Crystal & System & Theory & Remark & Result \\
\hline
an SnS-type monolayer of SnS & at +2% strain along the zigzag axis with the other axis held, in a form that is relaxed from a start with the two planes slid opposite ways, and the metals close together between the chalcogens, on the polar form's lattice & DFT (PBEsol) & not checked against measurements & energy relative to the polar form 447.69 meV per 4-atom cell \\
monolayer PbSnSeTe adopting the SnS structure, with Sn and Te located above Pb and Se & lowest form kept from a search in a 2×2 cell, on the polar form's lattice, space group Cm & r²SCAN+rVV10 & not checked against measurements; only roughly relaxed, and may have returned to the polar or another known form & energy relative to the polar form 1.00 meV per 4-atom cell; magnitude of the electrostatic potential step across it 0.52 V; thickness between its outer atomic planes 2.97 Å \\
1L-SnSe in the SnS-type phase & at -4% biaxial strain, in a form that is relaxed from a start with the two planes slid opposite ways, and the metals close together between the chalcogens, on the polar form's lattice & r²SCAN+rVV10 & not checked against measurements & energy relative to the polar form 248.49 meV per 4-atom cell \\
an SnS-type monolayer of GeS & at -2% strain along the armchair axis with the other axis held, in a form that is relaxed from a start with the two planes slid opposite ways, and the metals close together between the chalcogens, on the polar form's lattice & DFT (r2SCAN) & not checked against measurements & energy relative to the polar form 62.56 meV per 4-atom cell \\